DFT results

Bi<sub>3</sub>SbTe<sub>6</sub> in R-3m, substitutional F impurity at the Te site (F<sub>Te</sub>), ordered alloy, Wyckoff position 3a, coordinated by 6 Bi at an average distance of 3.26 Å by DD-RSH-CAM → F–Bi nearest-neighbour bond length for charge +1 2.47 Å, F displacement from the ideal lattice site, charge state +1 1.24 Å, F–Bi nearest-neighbour bond length for charge -1 2.55 Å, F displacement from the ideal lattice site, charge state -1 1.34 Å